Calculated properties

According to B3LYP-D4/C-PCM with 12 explicit outer waters, aqueous [Bi(C2H3N3)(H2O)7]³⁺ (square antiprismatic, singlet, ligand bound by 1 ring N, protonated at ring N; ligand, in any protonation state: 1,2,4-triazole) has a mean length of the bonds between Bi and the ligand's endocyclic N of 2.569 Å, a Bi–water bond distance (avg.) of 2.541 Å, a number of hydrogen bonds donated to outer-sphere water molecules of 13 and a number of H-bonds accepted by the solute from the outer waters of 5. According to B3LYP-D4/C-PCM with 12 explicit outer waters, [Bi(C6H5N3)(OH)(H2O)6]2+ (solvent: water) (dodecahedral, singlet, ligand bound by 1 ring N, protonated at ring N; ligand, in any protonation state: benzotriazole) has a mean length of the bonds between Bi and the ligand's endocyclic N of 2.747 Å, a mean Bi–OH bond distance of 2.247 Å, a Bi–water bond distance (avg.) of 2.588 Å, a number of hydrogen bonds donated to outer-sphere water molecules of 10 and a number of H-bonds accepted by the solute from the outer waters of 5.